formula & symmetry & system & theory & result \\
\hline
Mn3Ru5OsSn3 & P3m1 & - & r2SCAN & magnetization M 0.00 μB per atom \\
Sr$_{3}$TeSe$_{2}$ & Immm, #71 & - & r2SCAN+rVV10 & formation energy -2.25 eV/atom \\
YPd4Cu6Au2 & Immm & (101) surface & r2SCAN & surface energy 1.51 J/m² \\
Ge17Se2 & P21/m & - & HSE06 & calculated band gap 0.82 eV \\
Au$_{3}$Cu & I4/mmm, #139 & - & r2SCAN & magnetization M 0.00 μB per atom \\
GaCu & P6$_{3}$/mmc, #194 & - & r2SCAN+rVV10 & mean atomic volume 13.4 Å³ per atom \\
Cu$_{2}$LiPS$_{4}$ & I-42m, #121 & - & HSE06 & mean atomic volume 18.2 Å³ per atom \\
MoNb$_{2}$BC$_{2}$ & Cmcm, #63 & - & r2SCAN & mean atomic volume 11.0 Å³ per atom \\